Relaxed structures from a DFT study of interstitial O at the 1/2⟨110⟩ edge dislocation in Ag (Fm-3m)

They can include metastable forms and reference structures, such as a clean host or a free molecule. Learned potentials proposed many of the starting structures, and made any amorphous part.

The defect in the dipole's cell (Ag744O), relaxed in PBEsol with the first 496 atoms held:
745
Lattice="44.7243 0 0 0.0742 28.0606 2.4825 0 0 9.93" pbc="T T T"
Ag 17.828 1.309 0.727
Ag 5.831 1.37 0.713
Ag 8.823 1.406 0.7
Ag 11.834 1.407 0.698
Ag 14.84 1.382 0.706
Ag 21.371 8.113 0.733
Ag 26.768 0.944 0.816
Ag 23.794 1.052 0.793
Ag 20.813 1.187 0.76
Ag 2.205 8.219 0.763
Ag 18.615 8.267 0.823
Ag 4.942 8.344 0.886
Ag 15.89 8.344 0.969
Ag 7.666 8.354 1.034
Ag 10.408 8.318 1.119
Ag 13.159 8.323 1.093
Ag 7.291 3.689 1.427
Ag 10.323 3.689 1.405
Ag 13.361 3.683 1.412
Ag 16.388 3.652 1.448
Ag 22.384 3.413 1.539
Ag 19.396 3.549 1.497
Ag 4.277 3.631 1.471
Ag 28.517 10.221 1.529
Ag 31.339 10.193 1.513
Ag 34.165 10.188 1.512
Ag 36.99 10.206 1.524
Ag 39.812 10.262 1.542
Ag 28.304 3.215 1.581
Ag 25.353 3.294 1.567
Ag 25.702 10.288 1.553
Ag 22.903 10.407 1.585
Ag 42.62 10.367 1.566
Ag 0.684 10.513 1.605
Ag 20.121 10.562 1.635
Ag 25.831 17.373 1.585
Ag 3.462 10.659 1.667
Ag 6.243 10.733 1.748
Ag 17.342 10.686 1.708
Ag 23.053 17.515 1.652
Ag 20.268 17.665 1.696
Ag 6.171 17.817 1.743
Ag 14.646 17.824 1.748
Ag 17.464 17.769 1.726
Ag 9.02 10.729 1.817
Ag 11.79 10.718 1.832
Ag 14.562 10.723 1.789
Ag 8.997 17.844 1.758
Ag 11.822 17.844 1.761
Ag 8.808 5.973 2.09
Ag 11.844 5.965 2.076
Ag 14.892 5.957 2.115
Ag 17.975 5.896 2.209
Ag 5.738 5.956 2.161
Ag 23.972 5.651 2.331
Ag 44.409 5.737 2.311
Ag 21.005 5.773 2.288
Ag 2.676 5.865 2.253
Ag 32.761 12.556 2.338
Ag 27.299 19.698 2.344
Ag 29.819 5.511 2.363
Ag 32.726 5.492 2.366
Ag 26.904 5.562 2.354
Ag 27.154 12.611 2.386
Ag 29.958 12.569 2.353
Ag 24.356 12.707 2.422
Ag 7.437 27.154 2.445
Ag 10.408 27.176 2.444
Ag 13.383 27.163 2.445
Ag 21.567 12.853 2.458
Ag 2.026 12.96 2.481
Ag 18.78 12.996 2.5
Ag 4.818 13.067 2.527
Ag 24.57 19.807 2.48
Ag 25.29 26.754 2.535
Ag 22.306 26.885 2.501
Ag 19.326 27.015 2.471
Ag 16.354 27.112 2.452
Ag 7.614 13.105 2.576
Ag 10.404 13.104 2.605
Ag 13.193 13.098 2.594
Ag 15.985 13.076 2.55
Ag 21.801 19.961 2.551
Ag 18.983 20.08 2.573
Ag 7.549 20.188 2.581
Ag 10.413 20.203 2.584
Ag 13.275 20.193 2.583
Ag 16.134 20.155 2.579
Ag 4.34 1.331 3.207
Ag 19.32 1.252 3.226
Ag 7.325 1.394 3.187
Ag 10.328 1.41 3.181
Ag 13.339 1.399 3.183
Ag 16.335 1.353 3.197
Ag 31.307 7.837 3.17
Ag 34.17 7.833 3.171
Ag 25.595 7.933 3.179
Ag 28.447 7.867 3.174
Ag 37.033 7.854 3.174
Ag 39.893 7.911 3.177
Ag 22.768 8.042 3.195
Ag 42.737 8.008 3.181
Ag 0.821 8.142 3.21
Ag 28.582 14.949 3.192
Ag 25.787 15.014 3.243
Ag 28.253 0.907 3.305
Ag 25.282 0.993 3.289
Ag 22.304 1.118 3.26
Ag 19.987 8.192 3.252
Ag 3.578 8.291 3.299
Ag 22.998 15.146 3.287
Ag 20.211 15.298 3.324
Ag 17.251 8.322 3.375
Ag 6.304 8.363 3.445
Ag 3.395 15.386 3.351
Ag 17.415 15.407 3.36
Ag 6.198 15.457 3.383
Ag 9.004 15.478 3.409
Ag 11.808 15.476 3.415
Ag 14.612 15.46 3.395
Ag 20.63 22.358 3.43
Ag 6.052 22.502 3.391
Ag 8.961 22.537 3.387
Ag 11.866 22.54 3.388
Ag 14.774 22.515 3.392
Ag 17.692 22.455 3.404
Ag 14.527 8.338 3.522
Ag 23.609 22.231 3.481
Ag 9.034 8.334 3.572
Ag 11.785 8.315 3.603
Ag 26.657 22.117 3.568
Ag 5.781 3.67 3.93
Ag 8.806 3.692 3.894
Ag 11.843 3.686 3.887
Ag 14.876 3.675 3.91
Ag 23.871 3.349 4.037
Ag 20.892 3.481 4.002
Ag 2.778 3.575 3.977
Ag 17.894 3.609 3.955
Ag 27.108 10.249 4.022
Ag 29.928 10.204 4.002
Ag 32.752 10.188 3.993
Ag 35.578 10.193 3.999
Ag 38.402 10.228 4.015
Ag 24.3 10.341 4.05
Ag 41.218 10.309 4.035
Ag 27.222 17.332 4.026
Ag 26.83 3.249 4.058
Ag 29.776 3.19 4.066
Ag 44.016 10.436 4.065
Ag 21.511 10.482 4.09
Ag 2.073 10.59 4.115
Ag 24.442 17.438 4.104
Ag 18.733 10.634 4.151
Ag 4.852 10.708 4.189
Ag 15.952 10.715 4.233
Ag 21.663 17.594 4.159
Ag 18.868 17.723 4.195
Ag 4.76 17.789 4.216
Ag 7.584 17.835 4.234
Ag 10.41 17.846 4.244
Ag 13.234 17.837 4.239
Ag 16.056 17.802 4.22
Ag 22.225 24.591 4.223
Ag 19.252 24.716 4.192
Ag 7.472 24.844 4.168
Ag 16.298 24.805 4.175
Ag 10.412 24.866 4.168
Ag 13.353 24.854 4.169
Ag 7.633 10.738 4.27
Ag 10.406 10.721 4.314
Ag 13.175 10.72 4.3
Ag 25.218 24.456 4.268
Ag 16.433 5.937 4.64
Ag 7.278 5.972 4.6
Ag 10.327 5.968 4.559
Ag 13.363 5.963 4.571
Ag 19.499 5.839 4.736
Ag 4.199 5.92 4.693
Ag 28.363 5.532 4.842
Ag 31.273 5.498 4.847
Ag 34.178 5.494 4.849
Ag 25.441 5.602 4.827
Ag 22.495 5.708 4.795
Ag 42.932 5.678 4.812
Ag 1.173 5.801 4.769
Ag 31.359 12.56 4.825
Ag 28.556 12.584 4.85
Ag 25.754 12.651 4.886
Ag 22.96 12.776 4.922
Ag 0.633 12.886 4.944
Ag 25.937 19.738 4.901
Ag 5.954 27.127 4.931
Ag 14.869 27.143 4.93
Ag 17.839 27.069 4.942
Ag 8.922 27.17 4.926
Ag 11.896 27.174 4.927
Ag 20.174 12.93 4.96
Ag 3.421 13.022 4.986
Ag 17.383 13.045 5.007
Ag 6.216 13.094 5.035
Ag 23.192 19.886 5.006
Ag 20.397 20.026 5.048
Ag 26.782 26.703 5.033
Ag 23.798 26.817 5.001
Ag 20.815 26.952 4.968
Ag 9.01 13.107 5.078
Ag 11.798 13.101 5.087
Ag 14.588 13.092 5.058
Ag 17.561 20.123 5.059
Ag 6.118 20.168 5.062
Ag 8.981 20.199 5.065
Ag 11.844 20.201 5.067
Ag 14.705 20.178 5.064
Ag 20.813 1.187 5.725
Ag 17.828 1.309 5.692
Ag 5.831 1.37 5.678
Ag 8.823 1.406 5.665
Ag 11.834 1.407 5.663
Ag 14.84 1.382 5.671
Ag 29.877 7.848 5.654
Ag 32.739 7.832 5.652
Ag 35.602 7.84 5.655
Ag 27.019 7.895 5.659
Ag 38.464 7.878 5.658
Ag 24.177 7.982 5.667
Ag 41.318 7.954 5.66
Ag 21.371 8.113 5.698
Ag 44.147 8.07 5.673
Ag 2.206 8.219 5.728
Ag 29.979 14.938 5.652
Ag 27.184 14.973 5.7
Ag 24.391 15.073 5.749
Ag 26.768 0.944 5.781
Ag 23.794 1.052 5.758
Ag 18.615 8.267 5.788
Ag 21.605 15.224 5.789
Ag 4.796 15.429 5.849
Ag 18.814 15.36 5.824
Ag 4.942 8.344 5.851
Ag 15.89 8.344 5.934
Ag 16.013 15.44 5.86
Ag 7.601 15.472 5.88
Ag 10.407 15.479 5.898
Ag 13.21 15.471 5.89
Ag 22.113 22.297 5.934
Ag 19.157 22.411 5.897
Ag 7.507 22.523 5.871
Ag 10.414 22.542 5.87
Ag 13.32 22.531 5.872
Ag 16.231 22.489 5.879
Ag 7.666 8.354 5.999
Ag 25.123 22.168 6.002
Ag 10.408 8.318 6.084
Ag 13.159 8.323 6.058
Ag 4.277 3.631 6.436
Ag 7.291 3.689 6.392
Ag 10.324 3.689 6.37
Ag 13.361 3.683 6.378
Ag 16.388 3.652 6.413
Ag 28.304 3.215 6.546
Ag 25.353 3.294 6.532
Ag 22.384 3.413 6.504
Ag 19.396 3.549 6.462
Ag 28.517 10.221 6.494
Ag 31.34 10.193 6.478
Ag 34.165 10.188 6.477
Ag 36.99 10.206 6.489
Ag 25.702 10.289 6.518
Ag 39.812 10.262 6.507
Ag 42.62 10.367 6.531
Ag 28.612 17.314 6.467
Ag 25.831 17.373 6.55
Ag 22.903 10.407 6.55
Ag 0.684 10.512 6.57
Ag 20.121 10.562 6.6
Ag 3.462 10.659 6.632
Ag 23.053 17.515 6.617
Ag 8.942 24.859 6.65
Ag 6.243 10.733 6.713
Ag 17.343 10.687 6.673
Ag 20.268 17.665 6.661
Ag 6.171 17.817 6.708
Ag 8.997 17.844 6.723
Ag 11.822 17.844 6.725
Ag 14.646 17.824 6.713
Ag 17.464 17.769 6.691
Ag 23.719 24.522 6.727
Ag 20.736 24.657 6.689
Ag 6.001 24.819 6.653
Ag 14.825 24.834 6.654
Ag 17.773 24.765 6.664
Ag 11.883 24.864 6.651
Ag 9.02 10.73 6.781
Ag 11.79 10.718 6.797
Ag 14.563 10.723 6.754
Ag 26.722 24.403 6.775
Ag 11.843 5.965 7.041
Ag 5.738 5.956 7.126
Ag 8.807 5.973 7.055
Ag 14.893 5.957 7.08
Ag 2.676 5.865 7.218
Ag 17.974 5.896 7.174
Ag 29.819 5.511 7.328
Ag 32.726 5.492 7.331
Ag 26.904 5.562 7.319
Ag 23.972 5.651 7.296
Ag 44.409 5.737 7.276
Ag 21.005 5.773 7.252
Ag 29.958 12.569 7.318
Ag 32.761 12.556 7.303
Ag 27.299 19.698 7.309
Ag 27.154 12.611 7.351
Ag 24.356 12.707 7.386
Ag 21.567 12.853 7.423
Ag 2.026 12.96 7.446
Ag 24.57 19.807 7.445
Ag 19.326 27.015 7.436
Ag 16.354 27.112 7.416
Ag 7.437 27.154 7.41
Ag 10.408 27.176 7.409
Ag 13.383 27.163 7.411
Ag 18.78 12.996 7.465
Ag 4.818 13.067 7.492
Ag 7.614 13.105 7.541
Ag 15.985 13.076 7.515
Ag 21.801 19.961 7.516
Ag 18.983 20.08 7.538
Ag 7.549 20.188 7.546
Ag 10.413 20.203 7.549
Ag 13.275 20.193 7.548
Ag 16.134 20.155 7.544
Ag 25.29 26.754 7.5
Ag 22.306 26.885 7.466
Ag 10.404 13.104 7.57
Ag 13.192 13.098 7.559
Ag 10.327 1.41 8.146
Ag 13.339 1.398 8.148
Ag 31.307 7.837 8.135
Ag 34.17 7.833 8.136
Ag 25.595 7.933 8.144
Ag 28.447 7.867 8.139
Ag 37.033 7.854 8.139
Ag 39.893 7.911 8.141
Ag 42.737 8.008 8.146
Ag 22.304 1.118 8.225
Ag 4.34 1.331 8.172
Ag 19.32 1.252 8.191
Ag 7.325 1.394 8.152
Ag 16.335 1.353 8.162
Ag 22.768 8.043 8.16
Ag 0.821 8.142 8.175
Ag 19.987 8.192 8.217
Ag 28.582 14.949 8.157
Ag 25.787 15.014 8.208
Ag 28.253 0.907 8.27
Ag 25.282 0.993 8.254
Ag 3.578 8.291 8.264
Ag 17.251 8.322 8.34
Ag 22.998 15.146 8.252
Ag 20.211 15.298 8.289
Ag 3.395 15.386 8.316
Ag 17.414 15.407 8.325
Ag 6.198 15.457 8.348
Ag 6.304 8.363 8.41
Ag 9.004 15.478 8.374
Ag 11.808 15.476 8.38
Ag 14.612 15.46 8.36
Ag 23.609 22.231 8.445
Ag 20.63 22.358 8.395
Ag 6.052 22.502 8.356
Ag 8.961 22.537 8.352
Ag 11.866 22.54 8.353
Ag 14.774 22.515 8.357
Ag 17.692 22.455 8.369
Ag 9.034 8.333 8.537
Ag 14.527 8.338 8.487
Ag 26.657 22.117 8.533
Ag 11.785 8.315 8.568
Ag 2.778 3.575 8.942
Ag 17.894 3.609 8.92
Ag 5.782 3.67 8.895
Ag 8.805 3.692 8.86
Ag 11.843 3.686 8.852
Ag 14.877 3.675 8.874
Ag 26.83 3.249 9.023
Ag 29.776 3.19 9.031
Ag 23.871 3.349 9.002
Ag 20.893 3.481 8.967
Ag 27.108 10.249 8.987
Ag 29.928 10.204 8.967
Ag 32.752 10.188 8.958
Ag 35.578 10.193 8.964
Ag 38.402 10.228 8.98
Ag 24.3 10.341 9.015
Ag 41.218 10.309 9
Ag 44.016 10.436 9.03
Ag 27.222 17.332 8.99
Ag 21.51 10.483 9.055
Ag 2.073 10.59 9.08
Ag 18.732 10.634 9.116
Ag 24.442 17.438 9.068
Ag 21.663 17.594 9.123
Ag 7.472 24.844 9.133
Ag 16.298 24.805 9.14
Ag 10.413 24.866 9.133
Ag 13.353 24.854 9.134
Ag 4.852 10.708 9.154
Ag 7.633 10.737 9.235
Ag 15.952 10.715 9.198
Ag 18.868 17.723 9.159
Ag 4.761 17.789 9.18
Ag 7.584 17.835 9.198
Ag 10.41 17.847 9.208
Ag 13.234 17.837 9.203
Ag 16.056 17.802 9.184
Ag 25.218 24.456 9.233
Ag 22.225 24.591 9.188
Ag 19.252 24.716 9.157
Ag 10.405 10.721 9.279
Ag 13.175 10.721 9.265
Ag 10.328 5.968 9.524
Ag 13.363 5.963 9.535
Ag 16.434 5.937 9.606
Ag 7.278 5.973 9.566
Ag 1.173 5.801 9.734
Ag 19.5 5.839 9.701
Ag 4.199 5.92 9.658
Ag 28.363 5.532 9.807
Ag 31.273 5.498 9.812
Ag 34.178 5.494 9.814
Ag 25.441 5.602 9.792
Ag 22.495 5.708 9.76
Ag 42.932 5.678 9.777
Ag 28.556 12.584 9.816
Ag 31.36 12.56 9.79
Ag 25.754 12.651 9.851
Ag 22.961 12.776 9.887
Ag 0.633 12.886 9.909
Ag 20.174 12.93 9.925
Ag 25.937 19.739 9.865
Ag 20.815 26.952 9.932
Ag 5.954 27.127 9.895
Ag 14.869 27.143 9.894
Ag 17.839 27.069 9.906
Ag 8.921 27.17 9.89
Ag 11.896 27.174 9.892
Ag 3.421 13.022 9.951
Ag 17.383 13.045 9.972
Ag 6.216 13.094 10
Ag 9.01 13.106 10.043
Ag 14.588 13.092 10.023
Ag 23.192 19.886 9.97
Ag 20.397 20.026 10.012
Ag 17.561 20.123 10.023
Ag 6.118 20.168 10.026
Ag 8.981 20.199 10.029
Ag 11.844 20.201 10.031
Ag 14.705 20.178 10.028
Ag 26.782 26.703 9.997
Ag 23.798 26.817 9.965
Ag 11.798 13.101 10.052
Ag 29.877 7.848 10.619
Ag 32.739 7.832 10.617
Ag 35.602 7.84 10.62
Ag 27.019 7.895 10.624
Ag 38.464 7.878 10.623
Ag 24.177 7.982 10.632
Ag 41.318 7.954 10.625
Ag 44.147 8.07 10.638
Ag 29.979 14.938 10.616
Ag 27.184 14.973 10.664
Ag 24.391 15.073 10.713
Ag 21.605 15.224 10.753
Ag 4.796 15.429 10.813
Ag 16.014 15.439 10.824
Ag 18.814 15.36 10.788
Ag 7.601 15.472 10.844
Ag 7.507 22.523 10.835
Ag 10.414 22.542 10.834
Ag 13.32 22.531 10.836
Ag 16.231 22.489 10.843
Ag 10.406 15.479 10.862
Ag 13.21 15.471 10.854
Ag 22.113 22.297 10.898
Ag 19.158 22.411 10.861
Ag 25.123 22.168 10.966
Ag 28.612 17.314 11.432
Ag 6.002 24.819 11.617
Ag 14.825 24.834 11.618
Ag 17.773 24.765 11.628
Ag 8.943 24.859 11.614
Ag 11.883 24.864 11.615
Ag 26.722 24.403 11.739
Ag 23.719 24.522 11.691
Ag 20.736 24.657 11.653
Ag 2.853 1.281 0.739
Ag 29.733 0.887 0.827
Ag 32.703 0.871 0.828
Ag 35.68 0.88 0.823
Ag 38.649 0.929 0.815
Ag 41.622 1.03 0.793
Ag 44.597 1.156 0.767
Ag 43.03 3.382 1.547
Ag 1.284 3.512 1.514
Ag 31.245 3.181 1.585
Ag 34.188 3.174 1.585
Ag 37.128 3.203 1.584
Ag 40.072 3.273 1.572
Ag 39.716 17.333 1.584
Ag 42.496 17.472 1.649
Ag 0.555 17.628 1.691
Ag 3.355 17.746 1.72
Ag 30.022 19.694 2.217
Ag 32.765 19.708 2.164
Ag 35.517 19.695 2.212
Ag 41.464 5.627 2.343
Ag 35.566 12.558 2.349
Ag 38.261 19.651 2.341
Ag 35.632 5.505 2.366
Ag 38.542 5.546 2.361
Ag 38.372 12.586 2.379
Ag 41.174 12.671 2.41
Ag 43.965 12.807 2.442
Ag 40.991 19.753 2.492
Ag 43.766 19.921 2.543
Ag 40.282 26.746 2.534
Ag 43.262 26.862 2.499
Ag 1.512 26.989 2.476
Ag 4.476 27.092 2.455
Ag 1.853 20.05 2.565
Ag 4.694 20.137 2.573
Ag 31.26 26.643 2.577
Ag 34.259 26.648 2.574
Ag 28.27 26.67 2.563
Ag 37.265 26.664 2.563
Ag 1.363 1.22 3.236
Ag 31.373 14.931 3.154
Ag 34.16 14.924 3.152
Ag 36.953 14.929 3.189
Ag 39.75 14.98 3.238
Ag 31.218 0.873 3.311
Ag 34.197 0.863 3.308
Ag 37.168 0.882 3.298
Ag 40.132 0.96 3.283
Ag 43.109 1.09 3.264
Ag 42.542 15.101 3.28
Ag 0.603 15.259 3.316
Ag 42.017 22.196 3.446
Ag 0.238 22.326 3.414
Ag 3.151 22.431 3.397
Ag 38.893 22.081 3.567
Ag 29.714 22.07 3.654
Ag 32.721 22.065 3.699
Ag 35.695 22.057 3.747
Ag 32.767 17.308 3.923
Ag 35.537 17.296 3.946
Ag 41.546 3.32 4.041
Ag 44.516 3.445 4.015
Ag 29.999 17.307 3.952
Ag 38.321 17.296 4.029
Ag 32.718 3.17 4.067
Ag 35.66 3.18 4.065
Ag 38.599 3.224 4.059
Ag 41.106 17.392 4.104
Ag 43.884 17.555 4.154
Ag 1.951 17.693 4.19
Ag 43.355 24.566 4.217
Ag 1.592 24.69 4.192
Ag 4.535 24.786 4.175
Ag 37.295 24.331 4.319
Ag 28.222 24.372 4.318
Ag 40.371 24.431 4.256
Ag 31.231 24.356 4.353
Ag 34.241 24.36 4.362
Ag 31.388 19.704 4.661
Ag 34.136 19.699 4.66
Ag 36.882 19.666 4.738
Ag 37.087 5.518 4.846
Ag 40 5.58 4.835
Ag 34.162 12.55 4.823
Ag 36.968 12.563 4.845
Ag 28.657 19.686 4.758
Ag 39.774 12.618 4.876
Ag 42.572 12.731 4.908
Ag 39.609 19.697 4.895
Ag 2.994 27.044 4.947
Ag 42.37 19.845 5
Ag 0.44 19.991 5.04
Ag 35.773 26.631 5.043
Ag 38.776 26.668 5.013
Ag 41.774 26.794 4.997
Ag 44.75 26.924 4.969
Ag 3.27 20.099 5.052
Ag 29.763 26.649 5.056
Ag 32.759 26.638 5.06
Ag 32.766 14.927 5.63
Ag 35.553 14.918 5.646
Ag 44.597 1.155 5.733
Ag 2.852 1.281 5.704
Ag 38.352 14.935 5.695
Ag 41.149 15.027 5.742
Ag 29.736 0.885 5.792
Ag 32.71 0.861 5.791
Ag 35.685 0.868 5.783
Ag 38.648 0.915 5.778
Ag 41.616 1.022 5.753
Ag 43.934 15.184 5.781
Ag 1.997 15.328 5.816
Ag 40.557 22.13 5.878
Ag 43.502 22.262 5.9
Ag 1.696 22.383 5.887
Ag 4.604 22.47 5.875
Ag 37.312 22.049 6.109
Ag 28.19 22.084 6.098
Ag 31.228 22.065 6.164
Ag 34.232 22.058 6.19
Ag 31.385 17.308 6.415
Ag 34.152 17.301 6.412
Ag 31.248 3.177 6.548
Ag 34.189 3.172 6.548
Ag 37.129 3.198 6.546
Ag 40.07 3.268 6.534
Ag 43.028 3.38 6.511
Ag 1.282 3.512 6.48
Ag 36.922 17.272 6.458
Ag 39.716 17.323 6.544
Ag 42.492 17.478 6.614
Ag 0.552 17.629 6.657
Ag 3.355 17.746 6.685
Ag 38.849 24.363 6.737
Ag 41.867 24.496 6.707
Ag 0.114 24.632 6.686
Ag 3.064 24.742 6.665
Ag 35.781 24.332 6.8
Ag 29.727 24.358 6.822
Ag 32.743 24.353 6.842
Ag 32.764 19.706 7.13
Ag 30.022 19.695 7.183
Ag 35.515 19.687 7.166
Ag 35.633 5.503 7.33
Ag 38.542 5.546 7.325
Ag 41.463 5.626 7.308
Ag 35.566 12.555 7.315
Ag 38.372 12.584 7.345
Ag 38.229 19.608 7.289
Ag 41.174 12.669 7.376
Ag 43.966 12.808 7.407
Ag 40.976 19.774 7.432
Ag 1.512 26.988 7.441
Ag 4.476 27.092 7.42
Ag 43.758 19.922 7.509
Ag 1.851 20.049 7.528
Ag 4.693 20.138 7.539
Ag 31.262 26.638 7.541
Ag 34.272 26.626 7.532
Ag 37.282 26.638 7.505
Ag 28.27 26.67 7.529
Ag 40.267 26.72 7.482
Ag 43.264 26.86 7.464
Ag 31.374 14.933 8.12
Ag 34.161 14.923 8.118
Ag 40.129 0.966 8.249
Ag 43.105 1.087 8.225
Ag 1.363 1.221 8.201
Ag 36.953 14.925 8.153
Ag 39.751 14.977 8.204
Ag 42.542 15.103 8.244
Ag 39.159 21.979 8.242
Ag 31.221 0.871 8.273
Ag 34.195 0.866 8.269
Ag 37.17 0.887 8.264
Ag 0.603 15.26 8.281
Ag 42.05 22.195 8.386
Ag 0.239 22.326 8.377
Ag 3.15 22.431 8.363
Ag 35.751 22.043 8.634
Ag 29.715 22.071 8.621
Ag 32.731 22.065 8.654
Ag 30.001 17.308 8.917
Ag 32.772 17.314 8.891
Ag 35.539 17.293 8.91
Ag 32.718 3.171 9.031
Ag 35.659 3.183 9.03
Ag 38.598 3.231 9.024
Ag 41.547 3.322 9.006
Ag 44.515 3.444 8.979
Ag 38.322 17.293 8.992
Ag 41.108 17.398 9.062
Ag 43.884 17.557 9.121
Ag 4.534 24.786 9.14
Ag 1.952 17.692 9.154
Ag 37.238 24.383 9.219
Ag 40.412 24.448 9.185
Ag 43.356 24.567 9.183
Ag 1.588 24.691 9.157
Ag 34.269 24.343 9.315
Ag 28.223 24.372 9.283
Ag 31.24 24.354 9.317
Ag 31.396 19.708 9.627
Ag 34.152 19.714 9.617
Ag 28.66 19.686 9.722
Ag 36.892 19.656 9.71
Ag 37.086 5.52 9.812
Ag 40 5.581 9.801
Ag 34.163 12.553 9.789
Ag 36.968 12.565 9.811
Ag 39.774 12.62 9.843
Ag 42.571 12.734 9.873
Ag 39.619 19.685 9.863
Ag 44.75 26.926 9.935
Ag 2.994 27.044 9.912
Ag 42.369 19.849 9.966
Ag 0.442 19.99 10.003
Ag 3.271 20.098 10.016
Ag 29.765 26.648 10.019
Ag 32.767 26.631 10.019
Ag 35.772 26.64 10.011
Ag 38.779 26.661 9.986
Ag 41.765 26.794 9.959
O 38.712 22.933 10.175
Ag 32.768 14.93 10.596
Ag 35.557 14.927 10.614
Ag 38.352 14.944 10.662
Ag 41.147 15.035 10.707
Ag 43.935 15.181 10.745
Ag 1.998 15.327 10.781
Ag 4.603 22.47 10.84
Ag 40.655 22.074 10.943
Ag 43.507 22.266 10.876
Ag 1.694 22.382 10.852
Ag 28.19 22.084 11.063
Ag 31.227 22.067 11.127
Ag 34.196 22.069 11.144
Ag 37.038 21.977 11.258
Ag 31.385 17.308 11.379
Ag 34.156 17.311 11.376
Ag 36.929 17.291 11.433
Ag 3.066 24.743 11.629
Ag 41.864 24.508 11.683
Ag 0.114 24.634 11.653
Ag 29.726 24.358 11.785
Ag 32.739 24.362 11.807
Ag 35.744 24.375 11.807
Ag 38.832 24.444 11.838
